Formula & Symmetry & Case & Method & Remark & C 1s core-level binding energy shift relative to substitutional C on the Si site in charge state 0 [eV] \\
\hline
α-quartz SiO2 & P3221 & C on Si's site next to interstitial K, charge +1, atom: C with 4 O at 1.36 to 1.43 Å and 1 K at 2.95 Å, part of the defect & HSE06 ΔSCF on r²SCAN geometries & such values missed their lab check & 0.97 \\